Calculated properties

## theta-aluminum oxide, Au_Al center (6-fold site), 1 in 12
r2SCAN results
length of lattice vector a: 11.50 angstrom
unit-cell parameter b: 2.997 angstrom
lattice parameter c: 5.798 angstrom
mean dopant-site bond length (CN = 6): 2.211 angstrom
volume change per atom: 3.028 %

## yttrium scandium indium nitride YSc₄In₃N₈ in P2/m, monoclinic
r2SCAN results
length of lattice vector a: 7.919 angstrom
unit-cell parameter b: 3.273 angstrom
lattice parameter c: 8.033 angstrom

## intermetallic Pd₂In₃ in P-3m1, trigonal, Be_Pd center, 1 in 18
r2SCAN results
length of lattice vector a: 4.574 angstrom
lattice parameter c: 5.498 angstrom
mean dopant-site bond length (CN = 11): 2.845 angstrom
volume change per atom: -0.251 %

## intermetallic Sr₂AuCu in P2₁/m, monoclinic, Na_Sr center (next to 3 Au and 4 Cu), 1 in 16
r2SCAN results
length of lattice vector a: 6.148 angstrom
unit-cell parameter b: 4.505 angstrom
lattice parameter c: 8.771 angstrom
mean dopant-site bond length (CN = 7): 3.284 angstrom
volume change per atom: -0.974 %

## Ga5N3As2 in C2
HSE06 results
length of lattice vector a: 10.95 angstrom
unit-cell parameter b: 4.963 angstrom
lattice parameter c: 7.781 angstrom
calculated density: 5.932 g/cm3
mean nearest-neighbor separation: 2.067 angstrom
angle between the a and c axes of the conventional cell: 134.3 degrees

## S₂SeSiY₄ in P2/m, monoclinic, N_S center (site 1 of 2), 25% N
r2SCAN results
length of lattice vector a: 6.824 angstrom
unit-cell parameter b: 3.952 angstrom
lattice parameter c: 6.935 angstrom
mean dopant-site bond length (CN = 6): 2.586 angstrom
volume change per atom: -3.882 %

## CdN₂Si in I-42d, tetragonal, B_Si center, 1 in 8
r2SCAN results
length of lattice vector a: 4.778 angstrom
lattice parameter c: 8.063 angstrom
mean dopant-site bond length (CN = 4): 1.601 angstrom
volume change per atom: -2.170 %

## Sc3GeTe2 in C2/c
r2SCAN results
length of lattice vector a: 7.142 angstrom
unit-cell parameter b: 12.19 angstrom
lattice parameter c: 7.039 angstrom
calculated density: 5.328 g/cm3
mean nearest-neighbor separation: 2.797 angstrom
angle between the a and c axes of the conventional cell: 109.8 degrees

## intermetallic Ca₂LaZn₃ in P4/mmm, tetragonal
r2SCAN results
length of lattice vector a: 3.649 angstrom
lattice parameter c: 11.33 angstrom
calculated density: 4.569 g/cm3
mean nearest-neighbor separation: 3.183 angstrom
shortest interatomic distance: 3.168 angstrom

## Nb3Ru5B2 in P4/mbm
r2SCAN results
length of lattice vector a: 9.408 angstrom
lattice parameter c: 2.998 angstrom

## S₆Se₄Sn₅, As_S center (site 2 of 3) in a sheet, 1 in 12
r2SCAN results
length of lattice vector a: 3.727 angstrom
unit-cell parameter b: 32.42 angstrom
distance between the outermost atomic planes: 3.331 angstrom
mean dopant-site bond length (CN = 3): 2.714 angstrom
per-atom area change ΔA/A_0: -0.060 %

## radium gold indium oxide Ra₂AuInO₄ in P4/mmm, tetragonal, Mg_Au center, 1 in 4
r2SCAN results
length of lattice vector a: 4.240 angstrom
lattice parameter c: 8.577 angstrom
volume change per atom: 0.654 %

## potassium rhodium oxide KRhO₂ in R-3m, rhombohedral, N_O center, 25% N
HSE06 results
length of lattice vector a: 3.180 angstrom
lattice parameter c: 17.34 angstrom
mean dopant-site bond length (CN = 3): 1.984 angstrom
volume change per atom: 0.968 %

## intermetallic AgCu₃Al₆ in P3m1, trigonal
r2SCAN results
length of lattice vector a: 4.160 angstrom
lattice parameter c: 10.21 angstrom

## strontium pyrotantalate in Cmcm, orthorhombic, Y_Sr center (12-fold site), 1 in 8
r2SCAN results
length of lattice vector a: 3.948 angstrom
unit-cell parameter b: 27.32 angstrom
lattice parameter c: 5.684 angstrom
volume change per atom: -0.530 %

## As₆GaIn₇P₂ in Pmm2, orthorhombic
r2SCAN results
length of lattice vector a: 4.244 angstrom
unit-cell parameter b: 8.492 angstrom
lattice parameter c: 12.01 angstrom

## intermetallic LaYAgCu in P4mm, tetragonal, Fe_Cu center, 1 in 8
r2SCAN results
length of lattice vector a: 3.584 angstrom
lattice parameter c: 7.409 angstrom
mean dopant-site bond length (CN = 13): 3.228 angstrom
volume change per atom: -0.780 %

## magnesium zinc oxide Mg₃ZnO₄ in Imm2, orthorhombic, Ga_Zn center, 1 in 4
r2SCAN results
length of lattice vector a: 3.501 angstrom
unit-cell parameter b: 16.95 angstrom
lattice parameter c: 6.032 angstrom
mean dopant-site bond length (CN = 5): 1.981 angstrom
volume change per atom: 1.060 %

## vanadium sulfide V₃S₅ in P-1, triclinic, Hf_V center (site 2 of 4), 1 in 12
PBEsol results
length of lattice vector a: 5.616 angstrom
unit-cell parameter b: 6.624 angstrom
lattice parameter c: 7.886 angstrom
mean dopant-site bond length (CN = 6): 2.464 angstrom
volume change per atom: 2.469 %

## GaAl3As4 in P3m1, Zn substituting for Al (site 2 of 3), 1 in 12
r2SCAN results
length of lattice vector a: 3.995 angstrom
lattice parameter c: 13.20 angstrom
mean dopant-site bond length (CN = 4): 2.446 angstrom
volume change per atom: -0.190 %

## Ge₂Si₂Sn₃ in P1, triclinic
r2SCAN results
length of lattice vector a: 4.231 angstrom
unit-cell parameter b: 9.462 angstrom
lattice parameter c: 10.36 angstrom

## hafnium zirconium carbide Hf₃ZrC₂ in R-3m, rhombohedral, Sc_Hf center, 1 in 12
r2SCAN results
length of lattice vector a: 6.600 angstrom
lattice parameter c: 15.87 angstrom
mean dopant-site bond length (CN = 3): 2.301 angstrom
volume change per atom: 0.389 %

## intermetallic WRh₃ in P6₃/mmc, hexagonal, Ga_W center, 16.7% Ga
r2SCAN results
length of lattice vector a: 5.451 angstrom
lattice parameter c: 4.352 angstrom
mean dopant-site bond length (CN = 12): 2.724 angstrom
volume change per atom: -0.282 %

## lanthanum zinc oxide La₂ZnO₄ in C2/m, monoclinic
HSE06 results
length of lattice vector a: 13.95 angstrom
unit-cell parameter b: 3.805 angstrom
lattice parameter c: 10.07 angstrom
angle between the a and c axes of the conventional cell: 118.6 degrees

## Ruddlesden-Popper Sr2HfO4 in I4/mmm
HSE06 results
length of lattice vector a: 4.079 angstrom
lattice parameter c: 12.73 angstrom
calculated density: 6.551 g/cm3
mean nearest-neighbor separation: 2.156 angstrom
mean separation ⟨d⟩ between hafnium and its 6 closest neighbors: 2.054 angstrom

## magnesium rhodium palladium boride MgRh₂PdB in P2/m, monoclinic
r2SCAN results
length of lattice vector a: 4.083 angstrom
unit-cell parameter b: 4.082 angstrom
lattice parameter c: 4.125 angstrom

## HfFePdAl in I-4m2
PBEsol results
length of lattice vector a: 4.353 angstrom
lattice parameter c: 6.224 angstrom

## B2 IrAl in Pm-3m, Ga substituting for Ir, 1 in 16
r2SCAN results
length of lattice vector a: 3.000 angstrom
mean dopant-site bond length (CN = 8): 2.627 angstrom
volume change per atom: 0.634 %

## hexagonal lanthanum bromide, S_Br center, 1 in 18
r2SCAN results
length of lattice vector a: 8.039 angstrom
lattice parameter c: 4.509 angstrom
mean dopant-site bond length (CN = 3): 2.998 angstrom
volume change per atom: -0.498 %

## hafnium germanide Hf₂Ge in I4/mcm, tetragonal, Sb_Ge center, 1 in 8
r2SCAN results
length of lattice vector a: 6.628 angstrom
lattice parameter c: 5.334 angstrom
mean dopant-site bond length (CN = 10): 2.865 angstrom
volume change per atom: 1.756 %

## Y2ScInN4 in Pmm2, Al substituting for In, 1 in 4
r2SCAN results
length of lattice vector a: 3.327 angstrom
unit-cell parameter b: 4.768 angstrom
lattice parameter c: 6.612 angstrom
mean dopant-site bond length (CN = 6): 2.234 angstrom
volume change per atom: -1.803 %

## intermetallic MgLaCu₂Ga₂ in P-3m1, trigonal
r2SCAN results
length of lattice vector a: 4.271 angstrom
lattice parameter c: 7.151 angstrom
calculated density: 6.316 g/cm3
mean nearest-neighbor separation: 2.652 angstrom
shortest interatomic distance: 2.476 angstrom